{"formula": "Co5Pd3", "sg": "I4/mmm", "case": "neutral Co vacancy (next to 8 Co and 4 Pd), 32-atom cell, Pd-rich", "xc": "PBEsol", "formation energy [eV]": 1.84}
{"formula": "monoclinic Ca5Al4", "sg": "C2/m, No. 12", "case": "neutral Ca vacancy (7-fold site), supercell of 36 atoms, under aluminum-rich conditions", "xc": "HSE06", "remark": "doubtful: it includes the strain energy of another functional's geometry", "formation energy [eV]": 2.19}
{"formula": "orthorhombic La2Cu3Ge", "sg": "Fmmm, No. 69", "case": "neutral La vacancy (next to 8 Cu and 4 Ge), 36-atom cell, μ_i = μ_i(pure element)", "xc": "PET-OMat-S (machine-learned potential)", "formation energy [eV]": 3.30}
{"formula": "triclinic In5AlAs6", "sg": "P-1, No. 2", "case": "neutral In vacancy (site 3 of 3), 36-atom cell, μ_i = μ_i(pure element)", "xc": "rev-vdW-DF2", "remark": "doubtful: it includes the strain energy of another functional's geometry", "formation energy [eV]": 1.51}
{"formula": "monoclinic Hf4S2Se5Te", "sg": "Pm, No. 6", "case": "neutral Te vacancy, 48-atom cell, μ_i = μ_i(pure element)", "xc": "rMS-RPBEl", "remark": "doubtful: it includes the strain energy of another functional's geometry", "formation energy [eV]": 1.95}
{"formula": "tetragonal CaLa2Si2", "sg": "P4/mbm, No. 127", "case": "neutral B interstitial defect, 30-atom cell, μ_i = μ_i(pure element)", "xc": "r²SCAN+SOC", "formation energy [eV]": 1.29}
{"formula": "orthorhombic sodium nickel fluoride", "sg": "Cmcm, No. 63", "case": "neutral F vacancy (site 1 of 2), 30-atom cell, μ_i = μ_i(pure element)", "xc": "PBEsol", "remark": "not the ground state", "formation energy [eV]": 4.29}
{"formula": "tetragonal La2Pt4AuSn3", "sg": "P-4m2, No. 115", "case": "neutral H interstitial defect, 30-atom cell, μ_i = μ_i(pure element)", "xc": "SevenNet-0 (machine-learned potential)", "remark": "doubtful: it relaxed to a cell whose proportions differ from the given one's by over 8%", "formation energy [eV]": 0.11}
{"formula": "monoclinic NiAg2CuO4", "sg": "P2/m, No. 10", "case": "neutral Ni vacancy, 32-atom cell, μ_i = μ_i(pure element)", "xc": "r²SCAN", "formation energy [eV]": 4.34}
{"formula": "tetragonal LaSc2Ga2", "sg": "I4/mmm, No. 139", "case": "neutral La vacancy, 25-atom cell, μ_i = μ_i(pure element)", "xc": "r²SCAN+rVV10+SOC", "remark": "doubtful: it includes the strain energy of another functional's geometry", "formation energy [eV]": 4.78}
{"formula": "tetragonal TaWGe2Si2", "sg": "P4/mmm, No. 123", "case": "neutral Si-on-Ge antisite defect, 24-atom cell, μ_i = μ_i(pure element)", "xc": "r²SCAN+SOC", "remark": "doubtful: it includes the strain energy of another functional's geometry", "formation energy [eV]": -0.46}
{"formula": "tetragonal Rb2SiH5F", "sg": "I4mm, No. 107", "case": "neutral Rb vacancy, 36-atom cell, μ_i = μ_i(pure element)", "xc": "SOGGA", "formation energy [eV]": 3.38}
{"formula": "tetragonal Ru3NiAl4", "sg": "I4/mmm, No. 139", "case": "neutral Al vacancy, 32-atom cell, μ_i = μ_i(pure element)", "xc": "PBEsol", "formation energy [eV]": 4.23}
{"formula": "NbWS2Se2", "sg": "Cm", "case": "neutral S vacancy (site 4 of 4), 24-atom cell, from the pure elements", "xc": "r²SCAN+D3(BJ)", "formation energy [eV]": 3.90}
{"formula": "cubic Zr7In", "sg": "Fm-3m, No. 225", "case": "neutral H interstitial defect, supercell of 32 atoms, under indium-rich conditions", "xc": "HSE06", "remark": "doubtful: it includes the strain energy of another functional's geometry", "formation energy [eV]": -0.89}
{"formula": "monoclinic ZrTiGe4O12", "sg": "C2, No. 5", "case": "neutral O vacancy (site 2 of 6), 36-atom cell, μ_i = μ_i(pure element)", "xc": "LDA", "remark": "doubtful: it includes the strain energy of another functional's geometry", "formation energy [eV]": 4.84}
{"formula": "rhombohedral Y2TeSe", "sg": "R3m, No. 160", "case": "neutral Y vacancy (site 2 of 2), 28-atom cell, μ_i = μ_i(pure element)", "xc": "PBEsol", "formation energy [eV]": 1.98}
{"formula": "monoclinic Rb4NiO4", "sg": "C2/m, No. 12", "case": "neutral Ni vacancy, 36-atom cell, μ_i = μ_i(pure element)", "xc": "HSE06", "remark": "doubtful: it includes the strain energy of another functional's geometry", "formation energy [eV]": 6.12}
{"formula": "Co8Pt", "sg": "I4/mmm", "case": "neutral H interstitial, 27-atom cell, Pt-rich", "xc": "SevenNet-l3i5 (machine-learned potential)", "formation energy [eV]": 0.34}
{"formula": "rhombohedral BaTi4S8", "sg": "R-3m, No. 166", "case": "neutral native Ba interstitial, 26-atom cell, μ_i = μ_i(pure element)", "xc": "MACE-MPA-0 (machine-learned potential)", "formation energy [eV]": -2.15}
{"formula": "La2BiFeO6", "sg": "R3", "case": "neutral Bi-on-La antisite (site 2 of 2), 30-atom cell, from the pure elements", "xc": "r²SCAN+rVV10", "formation energy [eV]": 5.89}
{"formula": "AuCuInSn3", "sg": "P3m1", "case": "neutral In vacancy (next to 1 Au, 1 Cu and 6 Sn), 36-atom cell, from the pure elements", "xc": "r²SCAN+SOC", "remark": "doubtful: it includes the strain energy of another functional's geometry", "formation energy [eV]": 0.28}
{"formula": "triclinic Ba2HgPSb", "sg": "P-1, No. 2", "case": "neutral O interstitial defect, 30-atom cell, μ_i = μ_i(pure element)", "xc": "MACE-MPA-0 (machine-learned potential)", "formation energy [eV]": -3.03}
{"formula": "AuCu4", "sg": "Immm", "case": "neutral Au-on-Cu antisite (next to 1 Au and 11 Cu), 35-atom cell, Cu-rich", "xc": "PBEsol", "formation energy [eV]": -0.06}